Crystal & Case & Method & Remark & Result \\
\hline
gaseous MoCl(NCMe)2 & name: bis(acetonitrile)chloromolybdenum & PBE0-D3(BJ)//ωB97X-D3(BJ) & not checked against measurements & vertical ionization energy 7.71 eV; adiabatic ionization energy (the cation is rearranged) 6.70 eV; vertical electron affinity 0.93 eV; anion vertical detachment energy 1.71 eV \\
gaseous ScH(NMe2)2 & name: bis(dimethylamido)hydridoscandium & PBE0-D3(BJ)//ωB97X-D3(BJ) & not checked against measurements & vertical ionization energy 7.60 eV; adiabatic ionization energy 7.30 eV; adiabatic electron affinity 0.36 eV; anion vertical detachment energy 0.60 eV \\
gaseous Mn(OH)(acac) & name: (acetylacetonato)(hydroxo)manganese & ωB97M-V//ωB97X-D3(BJ) & not checked against measurements & vertical ionization energy 8.62 eV; adiabatic ionization energy 7.63 eV \\
gaseous AlMe2(dmae) & name: (2-dimethylaminoethoxo)dimethylaluminium & CCSD(T)//ωB97X-D3(BJ) & not checked against measurements & vertical ionization energy 8.82 eV; adiabatic ionization energy 8.07 eV \\
gaseous MgCl(OSiMe3) & name: chloro(trimethylsiloxo)magnesium & CCSD(T)//ωB97X-D3(BJ) & not checked against measurements & vertical ionization energy 9.99 eV; adiabatic ionization energy 9.06 eV; vertical electron affinity 0.36 eV; adiabatic electron affinity 0.88 eV; anion vertical detachment energy 1.82 eV \\
gaseous Ti(OMe)4(OMe2) & name: (dimethyl ether)tetramethoxotitanium & PBE0-D3(BJ)//ωB97X-D3(BJ) & not checked against measurements & vertical ionization energy 8.82 eV; adiabatic ionization energy 7.96 eV; adiabatic electron affinity 0.31 eV; anion vertical detachment energy 1.02 eV \\
gaseous Ga(NH2)(NHtBu)2 & name: amidobis(tert-butylamido)gallium & B2GP-PLYP-D3(BJ)//ωB97X-D3(BJ) & - & vertical ionization energy 8.05 eV \\
gaseous Sb(NEtMe)2(OH) & name: bis(ethylmethylamido)(hydroxo)antimony & PBE0-D3(BJ)//ωB97X-D3(BJ) & not checked against measurements & vertical ionization energy 7.54 eV; adiabatic ionization energy 6.96 eV \\
gaseous Pt(OH)(Me-amd) & name: (N,N'-dimethylacetamidinato)(hydroxo)platinum & PBE0-D3(BJ)//ωB97X-D3(BJ) & not checked against measurements & vertical ionization energy 7.58 eV; adiabatic ionization energy 7.25 eV; vertical electron affinity 0.08 eV; adiabatic electron affinity (the anion is rearranged) 1.68 eV; anion vertical detachment energy (the anion is rearranged) 2.58 eV \\
gaseous PMe2(SiMe3) & name: dimethyl(trimethylsilyl)phosphine & r2SCAN-D4//ωB97X-D3(BJ) & not checked against measurements & vertical ionization energy 7.79 eV; adiabatic ionization energy 7.04 eV \\
gaseous Se(NH2)(NHtBu) & name: amido(tert-butylamido)selenium & CCSD(T)//ωB97X-D3(BJ) & not checked against measurements & vertical ionization energy 8.51 eV \\
gaseous Ru(acac)2(cod) & name: bis(acetylacetonato)(1,5-cyclooctadiene)ruthenium & PBE0-D3(BJ)//ωB97X-D3(BJ) & not checked against measurements & vertical ionization energy 6.60 eV; adiabatic ionization energy 6.27 eV; adiabatic electron affinity 0.80 eV; anion vertical detachment energy 2.23 eV \\
gaseous Pt(CO)3(py) & name: tricarbonyl(pyridine)platinum & ωB97M-V//ωB97X-D3(BJ) & not checked against measurements & vertical ionization energy 8.08 eV; adiabatic ionization energy 7.00 eV; adiabatic electron affinity (the anion is in loosely held pieces) 1.15 eV; anion vertical detachment energy (the anion is in loosely held pieces) 1.59 eV \\
gaseous InMe(NEt2) & name: (diethylamido)(methyl)indium & CCSD(T)//ωB97X-D3(BJ) & not checked against measurements & vertical ionization energy 7.00 eV; adiabatic ionization energy 5.72 eV; vertical electron affinity 1.15 eV; adiabatic electron affinity 1.67 eV; anion vertical detachment energy 1.94 eV \\